Sr2SiGeH12 (R-3m), ε_biax = -1.2% in the (0001) plane; HSE06 hybrid DFT; ε_⊥ (normal to the (0001) plane): 0.207 %
Pt2SnSi (P21/m); DFT (PBEsol); formation energy from the elements: -0.64 eV atom⁻¹
Co6CuNi5 (Immm); MACE-MPA-0 (machine-learned potential); formation energy from the elements: 0.04 eV atom⁻¹
Pb3SSe2 (P-3m1), ε_biax = -1.5% in the (0001) plane; DFT (PBEsol); frequency of the lowest Γ-point optical mode (negative values denote imaginary frequencies): 36.67 cm-1